DFT results

1. methylated amorphous SiO2 with 2.8 Si-CH3/nm² and 1.4 OH/nm² (model of SiOCH), trihydrido(trimethylamine)aluminium adsorbed, 1.45 nm² supercell: r2SCAN+rVV10 (remark: one patch of a glass that a learned potential made; the slab may have a lower form) shift in the slab cell's dipole moment caused by adsorption (positive end towards vacuum counted as positive) -0.31 e Å, zero-point energy (ZPE) contribution to the adsorption energy 0.05 eV, harmonic ΔS of adsorption at 250 °C and 1 bar -159 J/(mol K)
2. amorphous Si3N4, surface groups: 4.3 NH2/nm² + 4.3 NH/nm², p-toluidine adsorbed, 1.16 nm² supercell: r2SCAN+rVV10 (remark: one patch of a glass that a learned potential made; the slab has a lower form) shift in the slab cell's dipole moment caused by adsorption (positive end towards vacuum counted as positive) -0.26 e Å, zero-point energy (ZPE) contribution to the adsorption energy 0.07 eV, harmonic ΔS of adsorption at 250 °C and 1 bar -188 J/(mol K)
3. clean (110) facet of W, (benzene)(1,3-cyclohexadiene)ruthenium adsorbed, 1.13 nm² supercell: r2SCAN+rVV10 (remark: crowded by its periodic images; the adsorbed molecule has a nearly broken bond) shift in the slab cell's dipole moment caused by adsorption (positive end towards vacuum counted as positive) 0.91 e Å, ΔWF upon adsorption -1.47 eV, zero-point energy (ZPE) contribution to the adsorption energy -0.30 eV, harmonic ΔS of adsorption at 250 °C and 1 bar -230 J/(mol K)
4. amorphous Al2O3 with 7.2 OH per nm², trichloro(cyclopentadienyl)hafnium adsorbed, 1.11 nm² cell: r2SCAN+rVV10 (remark: includes a surface proton's move; one patch of a glass that a learned potential made; the slab has a lower form) shift in the slab cell's dipole moment caused by adsorption (positive end towards vacuum counted as positive) 0.09 e Å, zero-point energy (ZPE) contribution to the adsorption energy 0.07 eV, harmonic ΔS of adsorption at 250 °C and 1 bar -212 J/(mol K)
5. clean (0001) facet of Ru, H2 adsorbed on a full inhibitor layer of methanesulfonic acid (bound by MeSO3H → CH3SO3* + ½ H2; 5.7 per nm²), 1.57 nm² supercell: r2SCAN+rVV10 (remark: the reference surface relaxed to a lower form) shift in the slab cell's dipole moment caused by adsorption (positive end towards vacuum counted as positive) 0.07 e Å, ΔWF upon adsorption -0.09 eV, zero-point energy (ZPE) contribution to the adsorption energy 0.13 eV, harmonic ΔS of adsorption at 250 °C and 1 bar -112 J/(mol K)